DFT results

formula	symmetry	functional	remark	electron effective mass [m_0]
cubic Na₆MnCl₈	Fm3̄m, cubic	LDA	doubtful	7.89